[HSE06-D3(BJ)//r²SCAN+rVV10] amorphous SiO2 with 4.1 OH per nm², reaction [C2H3O2]* + Ru(chd)(CO)3 → [C2H3O2]Ru(chd)(CO)2* + CO (Ru(chd)(CO)3 = tricarbonyl(1,3-cyclohexadiene)ruthenium) at a full inhibitor layer of acetic acid (bound by AcOH + OH* → C2H3O2* + H2O; 3.4 per nm²), 1.45 nm² cell (remark: not checked against measurements; one patch of a glass that a learned potential made; the slab has a lower form): reaction energy (from the separated reactants to the adsorbed products) = 0.54 eV, reaction energy (from the separated reactants to the separated products) = 0.86 eV
[rev-vdW-DF2] reaction CH3NCH2* + O* → CH3NCH* + OH* on the Ru(0001) surface (remark: not checked against measurements): reaction energy (each species adsorbed separately) = 0.22 eV
[RPBE//rev-vdW-DF2] the reaction CH2CO* → CHCO* + H* on Mo(110) (remark: not checked against measurements): reaction energy (each species adsorbed separately) = -0.59 eV
[RPBE//rev-vdW-DF2] cyclo[C(CH3)CH2CH2CH2CH2]* → cyclo[C(CH3)CH2CH2CH2CH]* + H* on Rh(211) (remark: not checked against measurements): reaction energy (each species adsorbed separately) = -0.62 eV
[optB88-vdW//rev-vdW-DF2] bond scission of adsorbed HCHO that gives HCO* and H* on iridium (211) (remark: not checked against measurements): reaction energy (each species adsorbed separately) = -0.62 eV